Computed values

Task: estimate the HSE06 result for Fe on Ga's site with added H near the interface of amorphous Al2O3 on amorphous InGaZnO4 (2.3 Å into the amorphous InGaZnO4 from interface 1) (remark: one site in one model; this method missed its lab check).
Answer: Fermi-contact term A_iso for Fe-57, atom of highest spin density, q = 0 -26.6 MHz